{"compound": "amorphous SiO2 with 4.1 OH per nm²", "system": "C atom (in C4H12N2Zr; bonded to 3 H and N; one of 4 alike) of the adsorbed product of the step O-H* + O-Zr(NMe2)3* → (O)2Zr(NMe2)2* + HNMe2 (earlier: Zr(NMe2)4 binds at O-H and loses NMe2 as HNMe2), coverage 0.69 per nm²", "method": "PBEsol ΔSCF on r2SCAN+rVV10 geometries", "remark": "not checked against measurements; one small patch, and a learned potential made the glass; the surface is metastable, as it has a lower form; the product may have lower forms", "C 1s core-electron binding energy shift (ΔCEBE) from C attached to 3 H and one N in gaseous Zr(N(CH3)2)4 [eV]": 0.17}